NiCoLaP$_{2}$ [I$\bar{4}$m2] / r²SCAN / lowest ω$_{opt}$(Γ) (< 0 if imaginary) 114.8 1/cm
LuAu2In2 [I4/mmm] / PET-OMat-S (machine-learned potential) / lowest ω$_{opt}$(Γ) (< 0 if imaginary) 28.18 1/cm
Mg$_{3}$CdS$_{2}$Te$_{2}$ [Pm], biaxial ε$_{∥}$ = -0.75%, (001) plane / PBEsol / lowest ω$_{opt}$(Γ) (< 0 if imaginary) 37.16 1/cm
CGe2Si5 [P3m1], +0.75% shear strain between [11-20] and [1-100] / r²SCAN / lowest ω$_{opt}$(Γ) (< 0 if imaginary) 77.62 1/cm
rhombohedral bismuth ferrite, -1% [0001] uniaxial strain / HSE06 / lowest ω$_{opt}$(Γ) (< 0 if imaginary) 78.13 1/cm
Ge$_{3}$Si$_{2}$C [P3m1], biaxial ε$_{∥}$ = +1%, (10$\bar{1}$0) plane / SevenNet-0 (machine-learned potential) / lowest ω$_{opt}$(Γ) (< 0 if imaginary) 70.16 1/cm
AlGaScN$_{3}$ [Imm2], +1.5% [010] uniaxial strain / r²SCAN / lowest ω$_{opt}$(Γ) (< 0 if imaginary) -55.98 1/cm
sulfur dioxide (SO$_{2}$) [P1], at 0.5 gigapascals / PET-MAD-S 1.6+D3(BJ) (machine-learned potential) / lowest ω$_{opt}$(Γ) (< 0 if imaginary) 65.34 1/cm
Ba2Sc2O5 [P4/mmm], at 9 GPa / CHGNet 0.3.0 (machine-learned potential) / lowest ω$_{opt}$(Γ) (< 0 if imaginary) 86.13 1/cm
NiRu$_{2}$ [P$\bar{6}$2m] / PBEsol / lowest ω$_{opt}$(Γ) (< 0 if imaginary) 179.5 1/cm / phonon-induced electrical resistivity parallel to the basal plane at 300 K 27.17 micro-ohm cm / phonon resistivity ρ$_{ph}$ parallel to c at T = 300 K 19.45 micro-ohm cm / EPC constant λ 0.492 / electron mean free path λ (300 K) 3.274 nm
ZnNiPtSc [I$\bar{4}$m2] / HSE06 / lowest ω$_{opt}$(Γ) (< 0 if imaginary) 132.0 1/cm
ZnPtHfMg [F$\bar{4}$3m], at 15 gigapascals / HSE06 / lowest ω$_{opt}$(Γ) (< 0 if imaginary) 121.3 1/cm